compound, symmetry, method, average volume per atom [Å³ per atom]
Ge6As4SbP, Cm, r2SCAN+D3(BJ), 23.8